Calculated properties

lithium hexafluorobismuthate in R-3, no. 148 by r2SCAN meta-GGA (remark: doubtful: it includes the strain energy of another functional's geometry) => energy of formation -2.35 eV/atom
TiWCo4 in F-43m, no. 216 by DFT (PBEsol) => energy of formation -0.16 eV/atom
LaMnGa2 in P4/mmm by MACE-MPA-0 (machine-learned potential) => energy of formation -0.28 eV/atom
MgHg3O4 in Pm, no. 6 by DFT (PBE) (remark: doubtful: it includes the strain energy of another functional's geometry) => energy of formation -0.73 eV/atom
Li2ZrSO6 in R3, no. 146 by TPSS (remark: doubtful: it includes the strain energy of another functional's geometry) => energy of formation -1.92 eV/atom
Ga3AlAs3Sb in Cm, no. 8 by DFT (PBEsol) => energy of formation -0.27 eV/atom
ScAgS2 in R3m, no. 160 by DFT (PBE) => energy of formation -1.27 eV/atom
Chevrel-phase NdMo6Se8 by DFT (PBEsol) => energy of formation -0.77 eV/atom